First-principles data

We ran r2SCAN on gallium-site nickel in monoclinic gallium(III) oxide (octahedral Ga site, charge -1, 2 unpaired electrons) and found that its distance from Ni to each of its 5th through 6th closest O neighbors is 2.13 Å and its Ni–O stretching force constant for the 5th to 6th nearest O atoms is 1.6 eV/Å².